First-principles data

We ran r²SCAN+rVV10 with HSE06 band edges on In-site Sn in InScS₃ [Cmc2₁, orthorhombic] (in the growth environment that most promotes this defect) and found that its formation energy at the VBM for charge state +1 is -1.05 eV, its formation energy at the VBM for charge state 0 is 0.74 eV and its formation energy at the VBM for charge state -1 is 2.26 eV.

We ran r²SCAN+rVV10 with HSE06 band edges on a Sb vacancy in InSbS [C2/m, monoclinic] (in the growth environment that most promotes this defect) and found that its formation energy at the VBM for charge state +1 is 1.79 eV, its formation energy at the VBM for charge state 0 is 1.63 eV, its formation energy at the VBM for charge state -1 is 2.16 eV, its formation energy at the VBM for charge state -2 is 3.87 eV and its formation energy at the VBM for charge state -3 is 4.47 eV.

When an At vacancy in K₈At₅Br₃ [R3̄m, rhombohedral] (Wyckoff 9d, x = 0.5, y = 0, z = 0.5, optimal growth conditions for forming this defect) is calculated with r²SCAN+rVV10 with HSE06 band edges, the formation energy at the VBM for charge state +1 is -2.85 eV.

We ran r²SCAN+rVV10 with HSE06 band edges on Te-site Al in tellurite (tellurium(IV) oxide) (in the growth environment that most promotes this defect) (remark: further charges may be stable) and found that its formation energy at the VBM for charge state 0 is 2.63 eV and its formation energy at the VBM for charge state -1 is 3.52 eV.

When Ta-site Ti in monoclinic TaBiBa₂O₆ (in the growth environment that most promotes this defect) is calculated with r²SCAN with HSE06 band edges (remark: The perfect crystal gains by a distortion that a defect or a carrier set off in another calculation, so it is probably unstable at 0 K, and these numbers are for the undistorted form), the formation energy at the VBM for charge state -1 is 1.17 eV and the formation energy at the VBM for charge state -2 is 4.37 eV.

When Cl on O's site in C9H6CrO3 [P21/m] (site 4f at 0.43 0.06 0.28, in equilibrium with the phases into which the crystal would decompose) is calculated with r²SCAN+rVV10 with HSE06 band edges, the formation energy at the VBM for charge state +1 is 1.51 eV, the formation energy at the VBM for charge state 0 is 3.13 eV and the formation energy at the VBM for charge state -1 is 6.55 eV.

When V on Ga's site in CuAu-ordered GaAlN2 [P-4m2] (in the growth that favours it most) is calculated with r²SCAN with HSE06 band edges, the formation energy at the VBM for charge state +2 is -2.33 eV, the formation energy at the VBM for charge state +1 is -0.76 eV, the formation energy at the VBM for charge state 0 is 1.62 eV and the formation energy at the VBM for charge state -1 is 6.07 eV.

When antisite S on the Zn sublattice in Zn₄P₆N₁₂S [I4̄3m, cubic] (atomic chemical potentials pinned by the products of host decomposition) is calculated with r²SCAN with HSE06 band edges, the formation energy at the VBM for charge state +3 is 2.57 eV, the formation energy at the VBM for charge state +2 is 2.68 eV, the formation energy at the VBM for charge state +1 is 3.55 eV, the formation energy at the VBM for charge state 0 is 5.20 eV, the formation energy at the VBM for charge state -1 is 7.54 eV and the formation energy at the VBM for charge state -2 is 10.45 eV.